{"compound": "amorphous In-Zn oxide (In:Zn = 2:1)", "system": "O atom (bonded to 2 In and 1 Zn; 3.26 Å from the defect) at an O vacancy with one H 2.8 Å away (charge -1; as H on metal; the missing O was bonded to 3 In; the metals nearest to the vacant site are In at 1.4 Å, Zn at 2.0 Å, Zn at 2.4 Å, In at 2.5 Å and Zn at 3.2 Å)", "method": "LAK on r2SCAN geometries", "remark": "such values missed their lab check; a learned potential made the glass; the structure isn't a minimum in HSE06; it may ionize in a larger cell; metals trap two of the electrons, and in HSE06 such forms are almost never as stable as charge +1", "quadrupole coupling C_Q of ¹⁷O [MHz]": 4.86}
{"compound": "monoclinic ZrO2", "space_group": "P21/c", "system": "Nb-on-Zr substitution (Nb_Zr), M_tot = 1 μ_B at q = 0, M_tot = 2 μ_B at q = -1", "method": "DFT-HSE06", "mass-weighted displacement ΔQ between the charge states (0/-1) [amu^½ Å]": 1.37, "largest displacement of an atom between the charge states (0/-1) [Å]": 0.13}
{"compound": "a-InGaZnO (In:Ga:Zn = 1:1:4)", "system": "O atom (neighbours Ga at 1.81 Å (which has 4 O), Zn at 1.86 Å (4 O), Zn at 1.93 Å (4 O)), undefected host, quenched structure no. 6, broadening width 1 eV, energies corrected to reproduce the experimental peak in ZnO", "method": "r2SCAN with half a core hole", "remark": "not checked against measurements; a learned potential made the glass", "peak cross-section of the O K-edge absorption (1st of 3 peaks) [Mb]": 1.12, "peak cross-section of the O K-edge absorption (2nd of 3 peaks) [Mb]": 0.62, "peak cross-section of the O K-edge absorption (3rd of 3 peaks) [Mb]": 0.64}
{"compound": "Si–H bond of the SiGe model cluster SiH(GeH3)2–H oxidized by aqueous H2O2 in the presence of NH3", "system": "1 mol dm⁻³ preassociated etchant, 3 further water molecules treated explicitly, oxidation in more than one elementary step", "method": "ωB97M-V/SMD//B3LYP-D4", "remark": "this method missed its lab check", "Gibbs energy of the reactant complex relative to the separated reactants (25 °C) [kJ/mol]": 27.3, "Gibbs energy of the first transition state relative to the separated reactants (Si-O forms and H transfer, 25 °C) [kJ/mol]": 59.3, "Gibbs energy of the intermediate relative to the separated reactants (adduct, 25 °C) [kJ/mol]": 50.6, "Gibbs energy of the second transition state relative to the separated reactants (H-O forms, Si-H breaks and O-O breaks, 25 °C) [kJ/mol]": 118.0, "Gibbs energy of the product complex relative to the separated reactants (25 °C) [kJ/mol]": -383.4}
{"compound": "CH3CH(CH2)CH3 on the (001) face of Al/Cu-terminated η2-CuAl in the b < c < a setting", "method": "RPBE//rev-vdW-DF2", "remark": "the same calculation in rev-vdW-DF2 missed its lab check", "formation energy (against CH4(g) and H2(g)) [eV]": 2.86}
{"compound": "Al,Cl-codoped t-ZrO2 (P42/nmc) with 3.12% Al on the cation sublattice and 1.56% Cl on the anion sublattice", "system": "cell and ions relaxed to zero stress, single Zr31AlO63Cl SQS cell", "method": "DFT-r2SCAN", "remark": "not checked against measurements", "shortest edge of the pseudocubic cell [Å]": 5.102, "middle edge of the pseudocubic cell [Å]": 5.102, "longest edge of the pseudocubic cell [Å]": 5.251}
{"compound": "an extra Zn atom in amorphous Ta40W35Si25", "system": "relaxed from the largest voids, mean over sites", "method": "DFT-r2SCAN", "remark": "a learned potential made the glass", "Bader charge of Zn (at rest) [e]": -0.47, "Bader volume of Zn (at rest) [Å³]": 13.6, "magnetic moment of Zn (at rest) [μB]": 0, "distance from Zn to its nearest atom (at rest) [Å]": 2.34}
{"compound": "bare (0001)-oriented ruthenium surface", "system": "ordered monolayer of the carboxylic acid C12H25NO2 (R-COOH → RCOO* + ½ H2, R = 11-aminoundecyl), molecules packed at 5.29 per nm², 1 to a cell", "method": "r2SCAN+rVV10 on rev-vdW-DF2 geometries", "remark": "not checked against measurements", "reaction energy per molecule (from the uncoated surface and the gas, negative if favourable) [eV]": -2.37, "work function of the uncoated surface [eV]": 5.16}
{"compound": "amorphous In-Ga-Zn oxide (In:Ga:Zn = 1:2:1)", "system": "O atom (of a hydroxyl; neighbours Ga at 1.87 Å (which has 4 O), Zn at 2.10 Å (5 O); H at 0.985 Å; 0.98 Å from the defect) at interstitial H (charge +1; as a hydroxyl; nearest metals Ga at 2.4 Å, Ga at 2.8 Å, Ga at 2.8 Å, Zn at 2.8 Å and Ga at 2.9 Å)", "method": "LAK on r2SCAN geometries", "remark": "such values missed their lab check; a learned potential made the glass; includes a lasting rearrangement of the glass; the sign means little, as η is near 1", "quadrupole coupling C_Q of ¹⁷O [MHz]": 5.28, "field-gradient asymmetry η": 0.94}
{"compound": "Si-O bond breaking by acid hydrolysis (H3O⁺, aqueous) in the Si(OH)F2-OSiH3 cluster model of SiO2", "system": "no added explicit waters, c(etchant) = 1 mol dm⁻³, via an associative pathway", "method": "ωB97M-V/SMD//B3LYP-D4", "remark": "this method missed its lab check; with so few waters the separated reactants lie too high, so the etchant seems too reactive", "Gibbs energy of the reactant complex relative to the separated reactants (25 °C) [kJ/mol]": 11.7, "Gibbs energy of the first transition state relative to the separated reactants (Si-O forms and H transfer, 25 °C) [kJ/mol]": 94.6, "Gibbs energy of the intermediate relative to the separated reactants (adduct, 25 °C) [kJ/mol]": 58.9, "Gibbs energy of the second transition state relative to the separated reactants (Si-O breaks and H transfer, 25 °C) [kJ/mol]": 91.3, "Gibbs energy of the product complex relative to the separated reactants (25 °C) [kJ/mol]": 47.5}
{"compound": "bare Mo(110)", "system": "band of the Si-H stretch of SiH bonded to three Mo (one mode per cell) at the reacting site after the step SiH3(NiPr2) → SiH3* + NiPr2*, 1.1 nm² cell", "method": "DFT-PBEsol", "remark": "such values missed their lab check in r2SCAN+rVV10; the product may have lower forms", "harmonic wavenumber [cm-1]": 2100}
{"compound": "α-In2Se3-type single layer of AlGaSSe2 whose five atomic planes run Se, Al, S, Ga, Se from the bottom up", "system": "top-tetrahedral reversed form strained to the lattice of the bottom-tetrahedral polar form", "method": "HSE06 on r2SCAN+rVV10 geometries", "remark": "not checked against measurements; the polar form has no barrier to reversal", "valence band maximum relative to the vacuum above (at Γ) [eV]": -5.183, "conduction band minimum relative to the vacuum above (at Γ) [eV]": -3.016}